a-SiO₂ with a surface OH coverage of 4.1 per nm², H2O adsorbed on a full inhibitor layer of trimethoxy(propyl)silane (bound by Si(nPr)(OMe)3 + H* → SiC5H13O2* + CH4O; 2.8 per nm²), 1.45 nm² cell, gas at 10 Pa / transition-state theory on rev-vdW-DF2//r²SCAN+rVV10 (remark: r2SCAN+rVV10 missed its lab check on layers' densities and losses; one patch of a glass that a learned potential made; the slab has a lower form) / log10 θ_mol,eq (fractional, non-reactive) at 250 °C: -8.6